First-principles data

Compound  Method  Remark  Result
Cmcm Sr₃Sn₂O₇ (100)/Fm-3m AgBr (100) interface  r2SCAN+rVV10  -  work of separation 0.94 J/m²; shortest nearest-neighbor distance across the interface 2.36 Å; interface dipole barrier -2.42 eV
Pm-3m YPt3(100) on P63mc BeO(11-20)  r2SCAN+rVV10  this method failed a lab check: work of separation  work of separation 0.80 J/m²